{"compound": "ZrO₂:Si (Pca2₁, Si on 6.25% of cation sites)", "system": "(001) film, -2% biaxial strain, Zr₃₀Si₂O₆₄ SQS cell, homogeneous polarization switching via the tetragonal phase", "method": "GGA-PBEsol", "remark": "the same calculation in r2SCAN+rVV10 missed its lab check; real films switch at far lower fields", "E_c,int from the path's maximum slope, forward direction [MV/cm]": 15.3, "intrinsic coercive field from the maximum slope of the switching path, backward [MV/cm]": 10.9}
{"compound": "gas-phase dissociation CH2=NH⁺ → CH2 + NH⁺", "system": "parent molecule: methanimine", "method": "ωB97M-V//ωB97X-D3(BJ)", "remark": "not checked against measurements; a ground state's spin is unsure", "ΔE of dissociation at 0 K [eV]": 10.37}
{"compound": "amorphous HfO2 with 6.7 OH per nm²", "system": "reaction O-H* + HfCp(NMe2)3 → O-Hf(C5H5)(NMe2)2* + HNMe2 (HfCp(NMe2)3 = (cyclopentadienyl)tris(dimethylamido)hafnium) at a full inhibitor layer of 3-hexyne (bound by hexyne + H* → C6H11*; 2.5 per nm²), less one molecule per cell,, 1.19 nm² cell, gas at 10 Pa", "method": "transition-state theory on r2SCAN+rVV10", "remark": "not checked against measurements; a spectator ligand has slipped on or left its metal; includes a rearrangement of the surface; one patch of a glass that a learned potential made; with estimated vibrations", "common logarithm of the net per-site reaction rate in s⁻¹ at 150 °C, competition from other reactions ignored": 0.2, "common logarithm of the net per-site reaction rate in s⁻¹ at 250 °C, competition from other reactions ignored": -0.6, "common logarithm of the net per-site reaction rate in s⁻¹ at 350 °C, competition from other reactions ignored": -1.3}
{"compound": "C", "space_group": "Fd-3m", "system": "Cl on C's site, charge +2, 1 unpaired electron, no free-carrier scattering", "method": "PBEsol (partly with r2SCAN force constants) + T-matrix and Boltzmann transport", "remark": "the same calculation in r2SCAN missed its lab check on dopants that give free carriers; leaves out scattering by the defect's spin or reorientation; rough, as it's largely extrapolated to long waves; from a small supercell, whose images affect the defect strongly; the force constants are rough", "κ_L at 300 K with 1 × 10²¹ defects/cm³ [W/m-K]": 116}
{"compound": "amorphous In-Ga-Zn oxide (In:Ga:Zn = 2:1:1)", "system": "O atom (neighbours Ga at 1.82 Å (which has 4 O), Ga at 1.87 Å (6 O), In at 2.20 Å (6 O)), defect-free, quenched sample 4, 1 eV broadening, energy scale calibrated to ZnO's measured peak", "method": "LAK with a full core hole on r2SCAN geometries", "remark": "not checked against measurements; a learned potential made the glass", "maximum cross-section σ_max of the 1st of 3 O K-edge absorption peaks [Mb]": 1.03, "oxygen K-edge photoabsorption cross section at peak 2 of 3 [Mb]": 0.75, "O K-edge XAS peak height (absolute cross section, 3rd of 3 peaks) [Mb]": 0.77}
{"compound": "thermal ALD of NiSi on the nickel/silicon-terminated (111) face of NiSi with (TMEDA)NiCl₂ in the first half-cycle and Si₃H₈ in the second", "system": "doses: 10 Pa for 2 s then 100 Pa for 10 s, with 5 s purges, tmeda: tetramethylethylenediamine", "method": "a mean-field microkinetic model on rev-vdW-DF2 (worse than guessing on published processes)", "remark": "this model missed its lab check; growth from the precursor alone may be false; the model has no sink for the precursor's carbon, so any that stays limits growth; some by-products' volatility is assumed; no growth of NiSi; that may be false, as this functional puts deposition too far uphill; not yet steady", "net Ni GPC at 100 °C [atoms/nm²]": 0.10, "net Si GPC at 100 °C [atoms/nm²]": 0.079}
{"compound": "amorphous InGaZnO4 of low density (5.24 g/cm³)", "system": "Ga atom (bonded to 4 O; 3.56 Å from the defect) at an O vacancy holding one H (charge -1; as H on metal; the missing O was bonded to 1 Ga and 2 Zn; nearest metals Zn at 1.6 Å, Ga at 1.7 Å, Zn at 2.1 Å, Zn at 2.8 Å and Zn at 3.7 Å)", "method": "r²SCAN", "remark": "not checked against measurements; a learned potential made the glass; it may ionize in a larger cell; metals trap two of the electrons, and in HSE06 such forms are almost never as stable as charge +1; without the cell's charged background, about 0.2 eV higher per unit of positive charge; with the core hole its sign may differ", "initial-state Ga 1s core-level binding energy shift relative to the Ga average in the defect-free film [eV]": 0.00, "Ga 1s binding energy shift in the initial-state approximation, relative to the same atom without the defect [eV]": -0.05}
{"compound": "a-InGaZnO (In:Ga:Zn = 1:1:2)", "system": "In atom (neighbours O at 2.11, 2.11, 2.19, 2.23 and 2.32 Å; nearest metal Zn at 2.95 Å; 2.37 Å from the defect) at an O vacancy (charge +1; the missing O was bonded to 3 In and 1 Zn; nearest metals In at 2.0 Å, Zn at 2.0 Å, In at 2.4 Å, In at 2.8 Å and Zn at 3.7 Å)", "method": "LAK on r2SCAN geometries", "remark": "not checked against measurements; a learned potential made the glass; the isotropic part lacks core polarization; this form is never the stable one in HSE06", "¹¹⁵In isotropic hyperfine coupling constant [MHz]": 252, "principal hyperfine parameter A_ii of ¹¹⁵In (smallest in magnitude) [MHz]": 239, "¹¹⁵In hyperfine coupling tensor principal component (intermediate in magnitude) [MHz]": 241, "largest-magnitude principal value of the ¹¹⁵In hyperfine tensor [MHz]": 277}
{"compound": "the aqueous reaction HCl + Al(OH)2(SbH2)(H2O) → AlCl(OH)2(H2O) + SbH3", "system": "undissociated molecules at 1 mol/L in pure water, no explicit solvent", "method": "DLPNO-CCSD(T)/CBS//B3LYP-D4 plus ωB97M-V/SMD solvation", "remark": "checked against only a few measurements", "Gibbs free energy of reaction at 25 °C [kJ/mol]": -121.7}
{"compound": "H/Si(110) (1 H on each first-layer Si)", "system": "reaction AsH3 → AsH2* + H* (opening one of the surface's Si-Si bonds), lateral cell area: 1.25 nm²", "method": "rev-vdW-DF2//r2SCAN+rVV10", "remark": "not checked against measurements", "ΔE_rxn (separated reactants → adsorbed products) [eV]": 0.11}
{"compound": "amorphous In-Zn oxide (In:Zn = 1:3)", "system": "O atom (bonded to 1 In and 3 Zn; 3.22 Å from the defect) at an O vacancy holding two H (charge 0; as two H on metals; the missing O was bonded to 1 In and 3 Zn; nearest metals Zn at 1.9 Å, Zn at 2.1 Å, Zn at 2.2 Å, In at 2.3 Å and Zn at 3.0 Å)", "method": "r²SCAN", "remark": "not checked against measurements; a learned potential made the glass; with the core hole its sign may differ", "initial-state O 1s core-level binding energy shift relative to the O average in the defect-free film [eV]": 0.26, "O 1s binding energy shift in the initial-state approximation, relative to the same atom without the defect [eV]": 0.18}
{"compound": "intermediate of the gas-phase ligand exchange MoH2Cp2 + Al(CH3)3 → MoH2(CH3)Cp + Al(CH3)2Cp", "system": "singlet, both breaking and forming bonds present", "method": "r2SCAN-D4//ωB97X-D3(BJ)", "remark": "not checked against measurements", "H(298 K) − ΣH(free reactants, 298 K) [kJ/mol]": 150.2}
{"compound": "an isolated pair of neutral Kr and Pb atoms", "system": "lowest electronic state found, head-on collision, by centre-of-mass energy", "method": "scalar-relativistic ωB97M-V", "remark": "not checked against measurements", "r_min at 300 eV [Å]": 0.977, "r_min at 1000 eV [Å]": 0.723, "r_min at 3000 eV [Å]": 0.524}
{"compound": "gaseous RuCp⁺", "system": "singlet, cation of: (cyclopentadienyl)ruthenium", "method": "ωB97X-D3(BJ)", "Ru Hirshfeld charge [e]": 0.68, "Hirshfeld charge on the Cp ligand [e]": 0.33}
{"compound": "CaF₂", "space_group": "Fm3̄m", "system": "H(F) center", "method": "r2SCAN with HSE06 band edges", "remark": "a charge may not be stable; a further charge may be stable", "lowest stable charge state q [e]": -2}
{"compound": "WOI surface species on an WSi₂(112) slab (tetragonal, Si-terminated)", "method": "detailed balance with unit sticking on RPBE//rev-vdW-DF2", "remark": "the same calculation in rev-vdW-DF2 missed its lab check on binding energies", "base-10 logarithm of the desorption rate constant in s⁻¹ at 200 °C": -33.9, "base-10 logarithm of the desorption rate constant in s⁻¹ at 300 °C": -24.7, "base-10 logarithm of the desorption rate constant in s⁻¹ at 400 °C": -18.3}
{"compound": "formation of cyclo[CCHCH₂CHCHCHCHCH]* and H* from cyclo[CH₂CHCHCHCHCHCHCH]* on the Cu(111) facet", "method": "optB88-vdW//rev-vdW-DF2", "remark": "not checked against measurements", "reaction energy E_rxn, non-interacting separate adsorbates [eV]": 0.90}
{"compound": "(110) surface of tungsten, initially bare, with 1.2 fluorine atoms added per square nanometer", "system": "recoil ejection of F from the surface, primary knock-on atom F in the topmost position, 2 F–W bonds to the slab, directed along the normal toward vacuum, 0.85 nm² cell, 0 K", "method": "r²SCAN", "remark": "this method missed its lab check on differences between elements' cohesive energies", "energy to remove a neutral F atom to infinity without relaxation [eV]": 5.11}
{"compound": "surface reaction Al(CH₃CH(CH₂)CH₃)Cl(ads) → Al(CH₃CH(CH₂)CH₃)(ads) + Cl(ads) on Al₃Ta(110) with Al termination", "method": "harmonic transition-state theory on optB88-vdW//rev-vdW-DF2", "remark": "the same calculation in rev-vdW-DF2 missed its lab check on barriers; no saddle was found on the path", "log10 k_fwd (s⁻¹) at 200 °C": 8.2, "log10 k_fwd (s⁻¹) at 300 °C": 9.2, "log10 k_fwd (s⁻¹) at 400 °C": 9.8}
{"compound": "a-InGaZnO (In:Ga:Zn = 3:1:1)", "system": "O atom (bonded to 4 In and 1 Zn; 3.76 Å from the defect) at interstitial H (charge -1; as a hydroxyl; nearest metals Zn at 2.3 Å, Zn at 2.4 Å, Ga at 2.5 Å, Ga at 2.6 Å and In at 2.6 Å)", "method": "LAK on r2SCAN geometries", "remark": "such values missed their lab check; a learned potential made the glass; it may ionize in a larger cell; metals trap two of the electrons, and in HSE06 such forms are almost never as stable as charge +1", "¹⁷O QCC (C_Q) [MHz]": -2.45}
{"compound": "amorphous Al₂O₃ with 7.2×10¹⁴ OH/cm²", "system": "reaction O-H* + MoO2Cl2 → O-MoO2Cl* + HCl at a full inhibitor layer of pyridine (bound by pyridine → pyridine*; 0.9 per nm²), lateral cell area: 1.11 nm²", "method": "r2SCAN+rVV10", "remark": "one patch of a glass that a learned potential made; the slab has a lower form", "reacting H-Cl distance at the transition state [Å]": 1.49, "reacting Mo-O distance at the transition state [Å]": 1.90, "reacting O-H distance at the transition state [Å]": 1.27, "reacting Mo-Cl distance at the transition state [Å]": 3.04}
{"compound": "dissociative ionization of gas-phase WO₂Br by electron impact to give WO₂⁺ + Br + 2e⁻", "method": "r2SCAN-D4//ωB97X-D3(BJ)", "remark": "not checked against measurements", "thermochemical reaction threshold ΔE(0 K) [eV]": 13.05}
{"compound": "gas-phase dissociative electron attachment e⁻ + Si(NH2)(OMe) → Si(OMe) + NH2⁻", "method": "B2GP-PLYP-D3(BJ)//ωB97X-D3(BJ)", "remark": "not checked against measurements", "thermochemical reaction threshold ΔE(0 K) [eV]": 3.75}
{"compound": "hydroxylated w-ZnO(0001) with a bridging OH coverage of 5.6 nm⁻²", "system": "surface Zn atom (bonded to 3 O, and to F of the adsorbate; 1.2 Å below the adsorbate-free surface's top heavy atom) beside reacted HF (split into F (on Zn) and H (on O)), 0.92 nm⁻² coverage", "method": "HSE06 ΔSCF on r2SCAN+rVV10 geometries", "remark": "its lab check passed, but had no case like this; the slab has an unscreened polarization field; the slab's own field lowers the top's lines by roughly 0.2 eV against the substrate's; other products may be lower", "zinc 2p3/2 core-electron binding energy shift (ΔCEBE) from the same level in the substrate [eV]": 0.27}